Calculated properties

With DFT-PBEsol, we obtain for a neutral O vacancy defect (next to 1 Ir) in monoclinic IrK2O4 (space group C2/m) (simulation box of 28 atoms) a N(E) within ~0.4 eV of EF of 0.444 states/eV per atom, a degree of spin polarisation around EF of 44.46 % and a total magnetic moment per cell of 3.976 Bohr magnetons.
Calculations on Ca substituting for Sr (3-fold site) in Sr5Pt2Sn (space group I4/mcm) (10% Ca) with SOGGA11 yield a N(E) within ~0.4 eV of EF of 0.553 states/eV per atom.
Calculations on trigonal In2Ag3Au (space group P3m1) with DFT-r2SCAN yield a N(E) within ~0.4 eV of EF of 0.304 states/eV per atom.
With r²SCAN+SOC, we obtain for Ti4CoRu5Ir2Al4 (space group I4mm) (close pair) a N(E) within ~0.4 eV of EF of 0.247 states/eV per atom.
Calculations on Sr-site Ba in tetragonal Zn4Y3Sr (space group P4/mmm) (substituted fraction x = 1/4) with WC yield a N(E) within ~0.4 eV of EF of 0.832 states/eV per atom.
Calculations on tetragonal GaAu2Y3 (space group P4/mmm) with DFT-PBEsol yield a N(E) within ~0.4 eV of EF of 0.659 states/eV per atom, a GH of 35.74 GPa, a VRH-averaged elastic modulus E of 94.26 GPa, a second-order elastic constant C11 of 124.3 GPa, a second-order elastic constant C12 of 65.59 GPa and a second-order elastic constant C13 of 69.32 GPa.
With r²SCAN+rVV10+SOC, we obtain for tetragonal GaRh3Y2Ge4 (space group P-4m2) a N(E) within ~0.4 eV of EF of 0.441 states/eV per atom.
Calculations on tetragonal GaSc2YC (space group P4/mmm) with DFT-HSE06 yield a N(E) within ~0.4 eV of EF of 0.153 states/eV per atom, a GH of 86.84 GPa, a VRH-averaged elastic modulus E of 201.9 GPa, a second-order elastic constant C11 of 226.5 GPa, a second-order elastic constant C12 of 48.45 GPa and a second-order elastic constant C13 of 29.18 GPa.